clean NiAl(110) slab, Cl atom (bonded to Nb, and to Al of the surface; one of 4 alike) of intact adsorbed NbCl5, coverage 1.08 × 10¹⁴ cm⁻² by r²SCAN on r²SCAN+rVV10 geometries → Bader charge of Cl (ground state) -0.74 e, Bader charge of Cl (with the core hole, counting its charge) -0.10 e, adsorbate's gain of Bader electrons with the core hole (which overstates the charge transfer) 0.59